{"compound": "orthorhombic CsV4C4", "space_group": "#65", "method": "r2SCAN", "remark": "the magnetic order is undecided", "net spin moment [μ_B/atom]": 0.19}
{"compound": "rhombohedral Hf2SiSe2", "space_group": "#166", "method": "r2SCAN", "net spin moment [μ_B/atom]": 0.00}
{"compound": "LiNi15Th16N32", "space_group": "I4/m", "method": "r2SCAN", "net spin moment [μ_B/atom]": 0.00}
{"compound": "orthorhombic Cs4Tl2PbHg8CdS16", "space_group": "#22", "method": "r2SCAN", "net spin moment [μ_B/atom]": 0.00}
{"compound": "cubic zirconium tungstate (ZrW2O8)", "space_group": "#198", "method": "HSE06", "net spin moment [μ_B/atom]": 0.00}
{"compound": "orthorhombic Ba2MgTe3", "space_group": "#62", "method": "HSE06", "net spin moment [μ_B/atom]": 0.00}
{"compound": "tetragonal ScZrCu2GeSi", "space_group": "#107", "method": "r2SCAN", "net spin moment [μ_B/atom]": 0.00}
{"compound": "trigonal Tl2Ti4O9", "space_group": "#165", "method": "r2SCAN+rVV10", "net spin moment [μ_B/atom]": 0.00}
{"compound": "Na2Mg5Al18O32F2", "space_group": "C2/m", "method": "r2SCAN", "net spin moment [μ_B/atom]": 0.00}
{"compound": "V8MnAl", "space_group": "P4/m", "method": "r2SCAN", "net spin moment [μ_B/atom]": 0.00}
{"compound": "monoclinic ZrTi2N3", "space_group": "#12", "method": "r2SCAN", "net spin moment [μ_B/atom]": 0.00}
{"compound": "orthorhombic BaSrAl2Ge2N6", "space_group": "#26", "method": "HSE06", "net spin moment [μ_B/atom]": 0.00}